r2SCAN meta-GGA predicts that intermetallic BaPd2Zn2 in #139 has a reflectance at a wavelength of 450 nm of 50 %, a reflectance at a wavelength of 550 nm of 58 %, a reflectance at a wavelength of 633 nm of 54 % and a reflectance at a wavelength of 650 nm of 54 %.